| Crystal | System | Functional | Remark | Result |
|---|---|---|---|---|
| bare NiAl(110) | C atom (bonded to H, 2 C and Mg; one of 5 alike) of intact adsorbed MgCp2, coverage 1.08 per nm² | r2SCAN ΔSCF on r2SCAN+rVV10 geometries | not checked against measurements; partly dissociated, with a bond stretched by over 18% | core-level C 1s binding-energy shift (relative to C bonded to H, 2 C and Mg in gaseous MgCp2, after adding the adsorbate-free surface's work function) -0.95 eV; initial-state part of the C 1s shift (relative to C bonded to H, 2 C and Mg in gaseous MgCp2, after adding the adsorbate-free surface's work function) 0.77 eV; final-state (screening) part of the C 1s shift (relative to C bonded to H, 2 C and Mg in gaseous MgCp2, after adding the adsorbate-free surface's work function) -1.72 eV |
| wurtzite gallium mononitride | Li substituting for Ga, charge -2, atom: N with 3 Ga at 1.88 to 1.89 Å and 1 Li at 2.03 Å, 2.0 Å from the defect | PBEsol ΔSCF on r2SCAN geometries | such values missed their lab check | N 1s core-level shift relative to the perfect crystal -1.72 eV |